Compound & Case & Theory & Remark & Work function after adsorption [eV] \\
\hline
0.25 ML O(hcp)/Ru(0001)-(2×2) & intact adsorbed MoCl5, coverage 0.99 per nm² & r2SCAN on r2SCAN+rVV10 geometries & at best metastable, as a reacted form is lower & 6.36 \\
Mo(110)-(2×1) with 0.5 ML of O in threefold hollow sites & intact adsorbed H2O, coverage 0.89 per nm² & r2SCAN on r2SCAN+rVV10 geometries & - & 4.47 \\
adsorbate-free Ir(111) & intact adsorbed acetic acid, coverage 0.98 per nm² & r2SCAN on r2SCAN+rVV10 geometries & - & 4.42 \\
adsorbate-free Cu(111) & reacted (3-dimethylaminopropyl)dimethylindium (split into C6H15InN (on Cu) and CH3 (on Cu)), coverage 1.14 per nm² & r2SCAN on r2SCAN+rVV10 geometries & other products may be lower & 3.67 \\
RuAl(110) (clean surface) & intact adsorbed CO, coverage 1.00 per nm² & r2SCAN on r2SCAN+rVV10 geometries & - & 5.07 \\